Computed values

With PBE, we obtain for Y2InN3 in Immm a lowest q = 0 optical phonon frequency ν_opt (minus sign if imaginary) of 97.46 cm⁻¹. Calculations on LiBGeO4 in I-4 (ε_biax = -1.2% in the (001) plane) with PBEsol yield a lowest q = 0 optical phonon frequency ν_opt (minus sign if imaginary) of 230.8 cm⁻¹. Calculations on WCrO6 in P4/mmm with PET-OMat-S (machine-learned potential) yield a lowest q = 0 optical phonon frequency ν_opt (minus sign if imaginary) of -275.9 cm⁻¹. With PBEsol, we obtain for Sr2InVS6 in Pmm2 a lowest q = 0 optical phonon frequency ν_opt (minus sign if imaginary) of -85.80 cm⁻¹. With PET-OMat-S (machine-learned potential), we obtain for full-Heusler NbFe2Al (ε_biax = -0.75% in the (001) plane) a lowest q = 0 optical phonon frequency ν_opt (minus sign if imaginary) of 230.4 cm⁻¹. Calculations on CaPbTi2O6 in I4mm with PBE yield a lowest q = 0 optical phonon frequency ν_opt (minus sign if imaginary) of -40.38 cm⁻¹. With PBE, we obtain for MgCu2-type ZrW2 (ε_biax = -2.4% in the (001) plane) a lowest q = 0 optical phonon frequency ν_opt (minus sign if imaginary) of 133.2 cm⁻¹. With PBE, we obtain for CdPbAs2 in P-4m2 a lowest q = 0 optical phonon frequency ν_opt (minus sign if imaginary) of 36.63 cm⁻¹.